Relaxed structures from a DFT study of HCO adsorbed on Si/Ti-terminated Ti5Si3(0001)

They can include metastable forms and reference structures, such as a clean host or a free molecule. Learned potentials proposed many of the starting structures, and made any amorphous part.

A slab (CHOSi36Ti54, net moment 1.1 μB), relaxed in rev-vdW-DF2 with the first 48 atoms held:
93
Lattice="12.894 0 0 -6.447 11.1665 0 0 0 22.5" pbc="T T F"
Si 6.447 0.807 6
Si 2.525 1.458 6
Si 10.369 1.458 6
Ti 0 1.858 6
Ti 4.838 2.793 6
Ti 8.056 2.793 6
Si 0 4.529 6
Si 3.922 5.18 6
Si 8.972 5.18 6
Ti 6.447 5.58 6
Ti -1.609 6.515 6
Ti 1.609 6.515 6
Si 6.447 8.251 6
Si -2.525 8.902 6
Si 2.525 8.902 6
Ti 0 9.303 6
Ti -4.838 10.237 6
Ti 4.838 10.237 6
Ti 4.298 0 7.276
Ti 8.596 0 7.276
Ti -2.149 3.722 7.276
Ti 2.149 3.722 7.276
Ti -4.298 7.444 7.276
Ti 4.298 7.444 7.276
Ti 1.609 0.929 8.552
Ti 11.285 0.929 8.552
Ti 6.447 1.864 8.552
Si 3.922 2.264 8.552
Si 8.972 2.264 8.552
Si 0 2.915 8.552
Ti 4.838 4.651 8.552
Ti 8.056 4.651 8.552
Ti 0 5.586 8.552
Si -2.525 5.987 8.552
Si 2.525 5.987 8.552
Si 6.447 6.637 8.552
Ti -1.609 8.373 8.552
Ti 1.609 8.373 8.552
Ti 6.447 9.308 8.552
Si -3.922 9.709 8.552
Si 3.922 9.709 8.552
Si 0 10.36 8.552
Ti 4.298 0 9.829
Ti 8.596 0 9.829
Ti -2.149 3.722 9.829
Ti 2.149 3.722 9.829
Ti -4.298 7.444 9.829
Ti 4.298 7.444 9.829
Ti 8.027 2.798 11.035
Ti 6.437 5.552 11.034
Si 6.449 0.754 11.117
Si 2.549 1.472 11.092
Si 10.32 1.479 11.136
Ti -0.015 1.826 11.084
Ti 4.887 2.822 11.118
Si -0.004 4.498 11.08
Si 3.877 5.209 11.118
Si 8.991 5.191 11.116
Ti -1.587 6.528 11.085
Ti 1.564 6.529 11.073
Si 6.441 8.199 11.136
Si -2.554 8.915 11.08
Si 2.532 8.906 11.054
Ti -0.011 9.257 11.073
Ti -4.873 10.241 11.083
Ti 4.858 10.249 11.091
Ti 2.117 3.721 12.524
Ti -2.116 3.762 12.539
Ti -4.246 7.452 12.539
Ti 4.217 7.496 12.534
Ti -2.164 11.14 12.524
Ti 2.152 11.071 12.535
Ti 1.596 0.921 13.445
Ti 7.854 4.535 13.437
Ti 11.324 0.905 13.485
Ti 6.469 1.872 13.52
Si 9.053 2.201 13.49
Ti 4.857 4.666 13.52
Ti -0.02 5.563 13.468
Si 6.434 6.739 13.49
Ti -1.639 8.366 13.467
Ti 1.605 8.37 13.455
Ti 6.446 9.355 13.484
Si 3.944 2.277 13.617
Si 0.002 2.873 13.706
Si -2.521 5.988 13.706
Si 2.477 5.996 13.66
Si -3.958 9.731 13.705
Si -0.016 10.311 13.662
Si 3.964 9.733 13.758
O 6.397 3.692 14.555
C 5.205 3.005 14.917
H 5.076 2.929 16.003

A slab (CHOSi36Ti54, net moment 1.1 μB), relaxed in rev-vdW-DF2 with the first 48 atoms held:
93
Lattice="12.894 0 0 -6.447 11.1665 0 0 0 22.5" pbc="T T F"
Si 6.447 0.807 6
Si 2.525 1.458 6
Si 10.369 1.458 6
Ti 0 1.858 6
Ti 4.838 2.793 6
Ti 8.056 2.793 6
Si 0 4.529 6
Si 3.922 5.18 6
Si 8.972 5.18 6
Ti 6.447 5.58 6
Ti -1.609 6.515 6
Ti 1.609 6.515 6
Si 6.447 8.251 6
Si -2.525 8.902 6
Si 2.525 8.902 6
Ti 0 9.303 6
Ti -4.838 10.237 6
Ti 4.838 10.237 6
Ti 4.298 0 7.276
Ti 8.596 0 7.276
Ti -2.149 3.722 7.276
Ti 2.149 3.722 7.276
Ti -4.298 7.444 7.276
Ti 4.298 7.444 7.276
Ti 1.609 0.929 8.552
Ti 11.285 0.929 8.552
Ti 6.447 1.864 8.552
Si 3.922 2.264 8.552
Si 8.972 2.264 8.552
Si 0 2.915 8.552
Ti 4.838 4.651 8.552
Ti 8.056 4.651 8.552
Ti 0 5.586 8.552
Si -2.525 5.987 8.552
Si 2.525 5.987 8.552
Si 6.447 6.637 8.552
Ti -1.609 8.373 8.552
Ti 1.609 8.373 8.552
Ti 6.447 9.308 8.552
Si -3.922 9.709 8.552
Si 3.922 9.709 8.552
Si 0 10.36 8.552
Ti 4.298 0 9.829
Ti 8.596 0 9.829
Ti -2.149 3.722 9.829
Ti 2.149 3.722 9.829
Ti -4.298 7.444 9.829
Ti 4.298 7.444 9.829
Ti 4.861 2.806 11.025
Ti 8.032 2.806 11.025
Si 6.447 0.773 11.076
Si 2.567 1.487 11.135
Si 10.326 1.487 11.135
Ti 0 1.823 11.092
Si 0 4.505 11.072
Si 3.89 5.199 11.128
Si 9.003 5.197 11.127
Ti 6.447 5.51 11.06
Ti -1.574 6.537 11.081
Ti 1.573 6.537 11.08
Si -2.542 8.917 11.069
Si 2.54 8.917 11.068
Ti -0.001 9.271 11.074
Ti -4.858 10.256 11.078
Ti 4.857 10.256 11.079
Si 6.447 8.192 11.157
Ti -4.214 7.475 12.536
Ti 4.215 7.479 12.536
Ti -2.131 11.12 12.53
Ti 2.133 11.119 12.53
Ti -2.1 3.766 12.551
Ti 2.099 3.764 12.551
Ti 6.447 1.959 13.415
Si 6.447 6.837 13.393
Ti 1.592 0.922 13.489
Ti 11.303 0.922 13.488
Si 3.862 2.241 13.504
Si 9.032 2.241 13.504
Ti 4.929 4.655 13.548
Ti 7.965 4.656 13.548
Ti 0.001 5.567 13.469
Ti -1.616 8.383 13.462
Ti 1.616 8.382 13.462
Ti 6.447 9.436 13.453
Si 0 2.872 13.725
Si -2.49 6.006 13.712
Si 2.492 6.005 13.708
Si -3.946 9.741 13.715
Si 3.947 9.743 13.719
Si 0 10.326 13.694
C 6.447 3.489 14.703
O 6.448 4.797 15.023
H 6.448 2.767 15.569
